Simulation summary

| Formula | System | Method | Remark | Result |
|---|---|---|---|---|
| amorphous Al$_2$O$_3$ with 7.2×10¹⁴ OH/cm² | reaction [C2H5O]* + Mo(PhEt)2 → [C2H5O]Mo(PhEt)* + PhEt (Mo(PhEt)2 = bis(ethylbenzene)molybdenum) at a full inhibitor layer of ethanol (bound by EtOH + OH* → C2H5O* + H2O; 5.4 per nm²), lateral cell area: 1.11 nm² | r2SCAN+rVV10 | an unconfirmed saddle; one patch of a glass that a learned potential made; the slab has a lower form | reacting Mo–O bond distance at the saddle point 2.47 Å; reacting molybdenum–carbon distance at the transition state, shortest of 6 2.24 Å; longest of 6 reacting Mo–C distances in the TS geometry 2.83 Å |
| amorphous SiO$_2$ with 4.1×10¹⁴ OH/cm² | reaction Mo(CO)6 → Mo(CO)5* + CO at a full inhibitor layer of methanesulfonic acid (bound by MeSO3H + OH* → CH3SO3* + H2O; 3.4 per nm²), less one molecule per cell,, lateral cell area: 1.45 nm² | r2SCAN+rVV10 | one patch of a glass that a learned potential made; the slab has a lower form | reacting Mo–O bond distance at the saddle point 3.32 Å; reacting Mo–C bond distance at the saddle point 3.67 Å |